Calculated properties

At the DFT (PBEsol) level, GeO4Pb (P-42_1m) shows a softest optical mode frequency at q = 0 (negative if unstable) of 73.52 cm-1. According to BEEF-vdW, Nb2TaTi (F-43m) has a softest optical mode frequency at q = 0 (negative if unstable) of 102.1 cm-1. According to hybrid DFT (HSE06), GaMnV (I4mm) (uniaxial [001] strain of -1.5%) has a softest optical mode frequency at q = 0 (negative if unstable) of 199.6 cm-1. According to PET-MAD-S 1.6 (machine-learned potential), CdP2Rb4 (R-3m) has a softest optical mode frequency at q = 0 (negative if unstable) of 38.56 cm-1, an average lattice thermal conductivity at 300 K of 0.837 W/m·K, a lattice contribution to the thermal conductivity normal to the c axis at 300 K of 0.880 W/m·K, a phonon thermal conductivity along the c-axis at 300 K of 0.749 W/m·K and an orientation-averaged phonon thermal conductivity at 300 K for isotopically pure material of 0.839 W/m·K. According to DFT (PBEsol), CdHgSe4Zn2 (I-4) has a softest optical mode frequency at q = 0 (negative if unstable) of 37.72 cm-1. According to DFT (r2SCAN), Al4P2AsSb (R3m) (at 8 GPa) has a softest optical mode frequency at q = 0 (negative if unstable) of 45.92 cm-1, an average lattice thermal conductivity at 300 K of 24.25 W/m·K, a lattice contribution to the thermal conductivity normal to the c axis at 300 K of 30.87 W/m·K and an orientation-averaged phonon thermal conductivity at 300 K for isotopically pure material of 24.43 W/m·K. At the DFT (r2SCAN) level, Ba2CI2N2 (C2/m) shows a softest optical mode frequency at q = 0 (negative if unstable) of 55.15 cm-1, an average lattice thermal conductivity at 300 K of 1.005 W/m·K and an orientation-averaged phonon thermal conductivity at 300 K for isotopically pure material of 1.004 W/m·K. At the AM05 level, AuGa2La (R-3m) shows a softest optical mode frequency at q = 0 (negative if unstable) of 74.33 cm-1. According to PET-OMat-S (machine-learned potential), CdPbSb4Sn2 (I-4) (+1.6% isotropic strain within the (001) plane) has a softest optical mode frequency at q = 0 (negative if unstable) of 19.44 cm-1. According to r2SCAN+D3(BJ), GeIn2O6Zn (P-3m1) (same cell size and shape as ZnGa2GeO6) has a softest optical mode frequency at q = 0 (negative if unstable) of -69.77 cm-1. According to PET-MAD-S 1.6 (machine-learned potential), Ti3MoAl2 (P-3m1) has a softest optical mode frequency at q = 0 (negative if unstable) of 147.9 cm-1. According to hybrid DFT (HSE06), Co3Mn (Pm-3m) has a softest optical mode frequency at q = 0 (negative if unstable) of 209.2 cm-1.